Simulation summary

With r2SCAN on r2SCAN+rVV10 geometries, we obtain for the reaction Ge-Se + H2O → Ge-OH + H-Se of one molecule with one Ge-Se bond in amorphous GeSe2 (at one 2.41 Å bond picked for a low transition state, with the attacked Ge bonded to 4 Se, and the leaving Se to 2 Ge at an angle of 108° to the bond) (remark: the same calculation in r2SCAN+rVV10 missed its lab check on reaction energies; a learned potential made the glass) an energy of the product minus that of the free molecule plus the empty glass of 0.05 eV.